Calculated properties

surface-bound Zn(C2H5)(acac) on Ni(111), acac: acetylacetonate by rev-vdW-DF2 (remark: this method missed its lab check on binding energies; some starts fell apart, so it may be short-lived) → harmonic ΔG_ads at 200 °C, 10 Pa -0.48 eV, harmonic ΔG_ads at 300 °C, 10 Pa -0.17 eV, harmonic ΔG_ads at 400 °C, 10 Pa 0.14 eV
SiF2I2 adsorbed on Si-terminated C54-TiSi2(111) by optB88-vdW//rev-vdW-DF2 (remark: the same calculation in rev-vdW-DF2 missed its lab check on binding energies) → harmonic ΔG_ads at 200 °C, 10 Pa 0.74 eV, harmonic ΔG_ads at 300 °C, 10 Pa 1.00 eV, harmonic ΔG_ads at 400 °C, 10 Pa 1.26 eV